DFT results

A Ca–Ca defect pair (Ca_{Al}–Ca_{Al}) in wurtzite AlN (charge +1, spin 3/2, about C1 symmetry, nucleus: N with 3 Al at 1.90 to 1.95 Å and 1 Ca at 2.19 Å, 3.46 Å from the atom with the most spin) was studied in HSE06 (remark: the ground state is unsure), where its ¹⁴N principal hyperfine coupling constant (smallest in magnitude) equals -3.68 MHz, its intermediate-magnitude principal value of the ¹⁴N hyperfine tensor equals -3.76 MHz, its largest-magnitude principal component of the nitrogen-14 hyperfine interaction equals 32.0 MHz and its core contribution to A_iso(¹⁴N) equals -11.8 MHz. Within HSE06, Pd substituting for Ga (Pd_{Ga}) in α-GaN (charge +1, spin 1, about C3v symmetry, nucleus: N with 4 Ga at 1.93 to 1.95 Å, 4.92 Å from the atom with the most spin, mean of 6 alike) is found to have a ¹⁴N principal hyperfine coupling constant (smallest in magnitude) of 0.94 MHz, an intermediate-magnitude principal value of the ¹⁴N hyperfine tensor of 0.95 MHz, a largest-magnitude principal component of the nitrogen-14 hyperfine interaction of 2.75 MHz and a core contribution to A_iso(¹⁴N) of -0.55 MHz.